First-principles data

| Formula | Case | Functional | Remark | Result |
|---|---|---|---|---|
| short-circuited Ir(001)/PbTiO3(001)/Ir(001) capacitor with a tetragonal P4mm film | thickness 16 cation planes, TiO2 at the lower interface and PbO at the upper, fcc Ir at the film's in-plane lattice constant, abrupt interfaces, one domain, P↑ pointing at the top interface, planes counted from the bottom, the interface P points away from | r2SCAN+rVV10 | not checked against measurements | density of states at the Fermi level in cation plane 13 0.00092 per eV per cation; density of states at the Fermi level in cation plane 14 0.0022 per eV per cation; density of states at the Fermi level in cation plane 15 0.018 per eV per cation; density of states at the Fermi level in cation plane 16 0.097 per eV per cation |
| oxidation of the Al–Sb bond in the AlSb cluster model AlCl2(H2O)-SbH2 by Br2 in aqueous solution | 3 extra explicit waters, c(etchant) = 1 mol/L, oxidation in one step | r2SCAN-D4/SMD//B3LYP-D4 | this method missed its lab check; no saddle was found, so a constrained structure stands in for it; includes the metal's uptake of water; the metal may hold too few waters | Gibbs energy of the transition state relative to the separated reactants (Sb-Br forms, Al-Sb breaks and Br-Br breaks, 25 °C) 11.7 kJ/mol |